DFT results

Compound  Method  ⁴T2 absorption [eV]  Stokes shift of ⁴T2 [eV]  Emission energy [eV]
Mn⁴⁺-activated Rb2SiF6 under a pressure of 1 GPa  Ours   and PySCF (periodic CASCI)  2.497  0.425  1.816
Cr(III) impurity center in a Cs2KGaF6 host  embedded-cluster CASCI(3,5) on r2SCAN orbitals  1.739  0.343  1.396